Simulation summary

1. α-cristobalite SiO2(101) with 4.9 single silanols per nm², reaction La-O-H* + LaCp3 → La-O-La(C5H5)2* + CpH (next cycle's ligand exchange; following O-H* + LaCp3 → O-La(C5H5)2* + CpH and then O-La(C5H5)2* + H2O → O-La(C5H5)(OH)* + CpH and then O-La(C5H5)(OH)* + H2O → O-La(OH)2* + CpH; the grafted La is bonded to two O and two OH of the surface), 1.63 nm² cell: transition-state theory on r2SCAN+rVV10 (remark: this method missed its lab check on barriers; a higher saddle may lie on the way; the reference surface relaxed to a lower form; the starting fragment isn't quite the equation's) log_10 k(100 °C) for barrier crossing by the adsorbed reactant (k in s⁻¹) 2.2, log_10 k(200 °C) for barrier crossing by the adsorbed reactant (k in s⁻¹) 4.5, log_10 k(300 °C) for barrier crossing by the adsorbed reactant (k in s⁻¹) 6.0, log_10 k(400 °C) for barrier crossing by the adsorbed reactant (k in s⁻¹) 7.0